Calculated properties

At the ωB97X-D3(BJ) level, the transition state for the gas-phase ligand-exchange reaction Ti(CH$_3$)Cl$_3$ + Zn(C$_2$H$_5$)$_2$ → Ti(C$_2$H$_5$)Cl$_3$ + Zn(C$_2$H$_5$)(CH$_3$) (via the spin-singlet route) shows an incipient Zn–C bond distance of 2.05 angstrom and a Mayer bond order of the incipient Zn···C bond of 0.66.